Crystal, Symmetry, Theory, Result
Y2PdAl, P4/mmm, r2SCAN meta-GGA, unscreened free-carrier plasma energy ħω_p 4.27 eV; minimum Drude plasma frequency over polarization directions 4.15 eV; lowest volume plasmon energy Ep 12.33 eV; negative of the ratio of the real to the imaginary part of the permittivity at 633 nm 0.05; αs (opaque sample) 46 %; T_lum (film thickness 10 nm) 36 %
Zr3Al2, P4/mbm, r2SCAN meta-GGA, unscreened free-carrier plasma energy ħω_p 4.26 eV; minimum Drude plasma frequency over polarization directions 2.89 eV; lowest volume plasmon energy Ep 16.02 eV; αs (opaque sample) 47 %; T_lum (film thickness 10 nm) 34 %; hyperbolic spectral bandwidth Δ(ħω) 0.00 eV
Sr2MgCu4Ga3, P-4m2, r2SCAN meta-GGA, unscreened free-carrier plasma energy ħω_p 4.88 eV; minimum Drude plasma frequency over polarization directions 3.94 eV; lowest volume plasmon energy Ep 12.07 eV; negative of the ratio of the real to the imaginary part of the permittivity at 633 nm 0.97; αs (opaque sample) 29 %; T_lum (film thickness 10 nm) 36 %
NiCo8S8, Fm-3m, r2SCAN meta-GGA, unscreened free-carrier plasma energy ħω_p 2.30 eV; lowest volume plasmon energy Ep 4.44 eV; width of the transparency window above the plasmon 0.00 eV; αs (opaque sample) 40 %; T_lum (film thickness 10 nm) 18 %; mean imaginary part of the interband dielectric function from 800 to 2500 nm 41